[PBEsol] cubic dicalcium germanide, (001) in-plane biaxial strain of -0.75%: strain energy per atom = 1.003 meV/atom, half-trace of the in-plane stress tensor (compression negative) = -0.710 GPa
[PET-OMat-S+D3(BJ) (machine-learned potential)] GeSbSe3 (R-3), -0.5% uniaxial strain along [1-100]: strain energy per atom = 0.109 meV/atom, uniaxial stress (tension positive) = -0.256 GPa
[HSE06] Cu4Ni2Sn3Sb3 (R32), +3% biaxial strain in the (11-20) plane (remark: doubtful): strain energy per atom = 11.24 meV/atom
[PET-OMAD-S (machine-learned potential)] In5As2Sb3 (R3m), -0.75% biaxial strain in the (11-20) plane: strain energy per atom = 0.960 meV/atom, half-trace of the in-plane stress tensor (compression negative) = -0.642 GPa
[r2SCAN] Ag2 O7 P2 (C2/m), +2.25% [001]/[010] shear strain: strain energy per atom = 0.857 meV/atom, shear stress component = 0.945 GPa
[PET-MAD-S 1.6 (machine-learned potential)] KAuSe2 (potassium gold selenide) (P4/mbm), (100) in-plane biaxial strain of -2%: strain energy per atom = 4.546 meV/atom, half-trace of the in-plane stress tensor (compression negative) = -1.357 GPa
[PET-OMat-S (machine-learned potential)] MgPb5SSe5 (P2/m), +1.5% biaxial strain in the (001) plane: strain energy per atom = 2.547 meV/atom, half-trace of the in-plane stress tensor (compression negative) = 0.945 GPa
[SCAN+rVV10] Mg3ZnO4 (Cmmm), -2% biaxial strain in the (001) plane: strain energy per atom = 9.924 meV/atom, half-trace of the in-plane stress tensor (compression negative) = -8.607 GPa
[r2SCAN] Si (elemental silicon) (C2/m), under uniaxial strain of +2% in the [100] direction, other dimensions fixed: strain energy per atom = 3.911 meV/atom, uniaxial stress (tension positive) = 2.980 GPa
[r2SCAN] B3 beryllium monosulfide, +2% (111) biaxial strain, out-of-plane dimension fixed: strain energy per atom = 8.455 meV/atom, half-trace of the in-plane stress tensor (compression negative) = 4.624 GPa
[PET-OMAD-S (machine-learned potential)] ordered BeZn0.5Hg0.5S2 (P-42m), +1% (001) biaxial strain, out-of-plane dimension fixed: strain energy per atom = 1.893 meV/atom, half-trace of the in-plane stress tensor (compression negative) = 1.655 GPa
[r2SCAN] ordered CuAlS1.5Te0.5 (C2), (100) in-plane biaxial strain of +1.5%: strain energy per atom = 2.473 meV/atom, half-trace of the in-plane stress tensor (compression negative) = 1.265 GPa
[r2SCAN+rVV10] Sn2PtSe6 (tin platinum selenide) (P-31m), (0001) in-plane biaxial strain of +0.75%: strain energy per atom = 1.211 meV/atom, half-trace of the in-plane stress tensor (compression negative) = 1.021 GPa
[MACE-MPA-0+D3(BJ) (machine-learned potential)] H6 Li2 O6 Pt1 (P-3), (0001) in-plane biaxial strain of -1.5%: strain energy per atom = 1.216 meV/atom, half-trace of the in-plane stress tensor (compression negative) = -1.812 GPa
[r2SCAN] B1 Be2 F2 Fr1 O3 (R32), (0001) in-plane biaxial strain of +2%: strain energy per atom = 7.493 meV/atom, half-trace of the in-plane stress tensor (compression negative) = 4.194 GPa
[PBEsol] CaV2O6 (calcium metavanadate) (C2/m), [001] axis strained uniaxially by +0.5%: strain energy per atom = 0.109 meV/atom, uniaxial stress (tension positive) = 0.291 GPa